DFT results

Formula	Space group	Case	Theory	Remark	Surface energy [J/m²]
tetragonal FeAl3 (221)	P42/mnm, No. 136	spin polarization neglected	r²SCAN	may be polar	2.01
orthorhombic Nb6I13F (110)	C2221, No. 20	-	r2SCAN+rVV10	-	0.21